* NbSiSe4Br4 (P-1): LDA net magnetization 0.0 μB per atom
* Tl2SiAs2 (Ibam): r2SCAN+rVV10 net magnetization 0.0 μB per atom
* Cu$_{2}$B$_{2}$S$_{3}$ (C2/m, #12): PBE net magnetization 0.0 μB per atom
* Mn$_{2}$VCl$_{6}$ (R-3, #148): PBE net magnetization 0.8 μB per atom